Simulation summary

Within HSE06 ΔSCF on r²SCAN+rVV10 geometries, a C atom (in C9H16HfN2; bonded to H, 2 C and Hf; one of 5 alike) of the adsorbed product of the step O-Hf(C5H5)(NMe2)2* + H → O-Hf(C5H5)(NMe2)(NMeCH2)* + H2 (earlier: HfCp(NMe2)3 binds at O-H and loses NMe2 as HNMe2) on α-cristobalite SiO2(101) surface with 4.9 single silanol groups per nm² (coverage 0.61 × 10¹⁴ cm⁻²) (remark: not checked against measurements; the product may have lower forms) is found to have a C 1s ΔBE relative to C bound to H, 2 C and Hf in gaseous CpHf[N(CH3)2]3 of 0.28 eV.